crystal  space group  system  functional  lattice strain perpendicular to the (0001) planes [%]
WMoSe$_3$Te  P3m1  -1.2% equibiaxial strain in (0001)  r²SCAN+D3(BJ)  0.529
MoRu$_4$  P-6m2  +2% equibiaxial strain in (0001)  DFT (PBEsol)  -1.239
Chevrel-phase BaMo$_6$S$_8$  -  -0.5% equibiaxial strain in (0001)  DFT (r2SCAN)  0.193
BaAlBO$_3$F$_2$  P-62c  -0.5% equibiaxial strain in (0001)  DFT (PBEsol)  0.434
Mg$_4$S$_2$SeTe  P3m1  -1.5% equibiaxial strain in (0001)  DFT (PBE)  1.132
NiZnSn$_2$  P-3m1  -3% equibiaxial strain in (0001)  DFT (PBE)  2.234
Pd$_3$PtAl$_3$Ge  R3  -0.8% equibiaxial strain in (0001)  DFT (PBEsol)  0.776
CuAlC$_2$O$_6$  R-3  +0.75% equibiaxial strain in (0001)  DFT (PBEsol)  -0.697
ordered Ga$_{0.75}$Al$_{0.25}$N  R-3m  -0.75% equibiaxial strain in (0001)  DFT (PBE)  0.211
Co$_3$Cu$_2$  P3m1  -1% equibiaxial strain in (0001)  DFT (PBE)  0.630
ordered Ta$_{0.25}$Nb$_{0.75}$Co$_2$  R3m  +2% equibiaxial strain in (0001)  DFT (PBE)  -1.327
trigonal In$_2$S$_3$  P-3m1  -2% equibiaxial strain in (0001)  PBE+D3(BJ)  1.598
CdZn$_3$S$_3$Se  R3m  +2% equibiaxial strain in (0001)  DFT (PBEsol)  -1.444
A7 Sb  -  +2% equibiaxial strain in (0001)  DFT (PBE)  -2.116
InGa$_3$Te$_2$Se$_2$  P3m1  +2% equibiaxial strain in (0001)  PBE+D3(BJ)  -1.594
Hf2ZrSe6  P-3m1  +2.4% biaxial strain in the (0001) plane  PBE+D3(BJ)  -0.976
InAlO$_3$  R3c  +0.75% equibiaxial strain in (0001)  DFT (PBEsol)  -0.544
TiPt$_2$Se$_6$  P-3m1  -2.4% equibiaxial strain in (0001)  PBE+D3(BJ)  2.951
trigonal PtBi$_2$  P31m  +1.2% equibiaxial strain in (0001)  DFT (PBE)  -1.356
1T-NbTe$_2$  P-3m1  -3% equibiaxial strain in (0001)  PBE+D3(BJ)  3.063
Al$_7$As$_4$Sb$_3$  R3m  -4.5% equibiaxial strain in (0001)  DFT (PBE)  2.387
ZnSiN$_2$  R3m  -3% equibiaxial strain in (0001)  DFT (PBE)  1.456
PtNiCu3  R3m  +3% biaxial strain in the (0001) plane  DFT (PBEsol)  -2.254
MoReS3Se  P3m1  +2.4% biaxial strain in the (0001) plane  PBE+D3(BJ)  -1.437
beta-GaS  P6$_3$/mmc  -1.5% equibiaxial strain in (0001)  PBE+D3(BJ)  0.696
TiNbAlC  P-6m2  -0.8% biaxial strain in the (0001) plane  DFT (r2SCAN)  0.510
SnReS2Se2  P3m1  +1% biaxial strain in the (0001) plane  PBE+D3(BJ)  -0.603
GeSb$_2$Te$_4$  R-3m  +1.2% equibiaxial strain in (0001)  DFT (PBEsol)  -1.430
R8 Si  R-3  +0.5% biaxial strain in the (0001) plane  DFT (PBEsol)  -0.295
ordered Hf$_{0.6}$Zr$_{0.4}$Se$_2$  P-3m1  +0.5% equibiaxial strain in (0001)  PBE+D3(BJ)  -0.195
RbAuC$_2$N$_2$  R-3  -0.8% equibiaxial strain in (0001)  DFT (PBE)  0.583
ordered In$_{0.25}$Ga$_{0.75}$S  P3m1  +2% equibiaxial strain in (0001)  r²SCAN+D3(BJ)  -1.213